* Si solute at the fcc Rh Σ3 (111)[1-10] STGB (coherent twin), replacing Rh, 3.2 solute atoms per nm²: r2SCAN shortest silicon-rhodium distance 2.63 angstrom, net Bader charge of the Si solute atom 0.65 e, normal expansion relative to the clean grain boundary -0.03 angstrom